* B4 zinc oxide, lithium interstitial adjacent to a sulfur-for-oxygen substitution, charge +1, atom: Li with 3 O at 1.93 to 1.94 Å, 6 Zn at 2.42 to 2.50 Å and 1 S at 2.57 Å, part of the defect: r2SCAN ΔSCF (remark: such values missed their lab check, which had only other elements) ΔEB(Li 1s) relative to Li_Zn (q = -1) 2.56 eV, initial-state contribution to the Li 1s core-level shift relative to substitutional Li on the Zn site in charge state -1 3.03 eV, core-hole screening contribution to the Li 1s binding-energy shift with respect to substitutional Li_Zn with charge -1 -0.47 eV
* alpha-quartz silica in P3_221, lithium interstitial adjacent to a nitrogen-for-oxygen substitution, charge 0, atom: Li with 1 N at 1.93 Å, 3 O at 2.00 to 2.02 Å and 2 Si at 2.52 to 2.60 Å, part of the defect: HSE06 ΔSCF on r2SCAN geometries (remark: such values missed their lab check, which had only other elements) ΔEB(Li 1s) relative to Li_i (q = +1) -2.02 eV
* IGZO in P2/m, oxygen-site vacancy adjacent to a lithium-for-zinc substitution, Ga and Zn ordered in rows, charge -1, on the O site with 1 Zn at 1.98 Å and 3 In at 2.15 to 2.17 Å, atom: Li with 4 O at 1.92 to 2.05 Å, part of the defect: r2SCAN ΔSCF (remark: such values missed their lab check, which had only other elements) ΔEB(Li 1s) relative to Li_Zn (q = -1) 0.27 eV, initial-state contribution to the Li 1s core-level shift relative to substitutional Li on the Zn site in charge state -1 0.39 eV, core-hole screening contribution to the Li 1s binding-energy shift with respect to substitutional Li_Zn with charge -1 -0.12 eV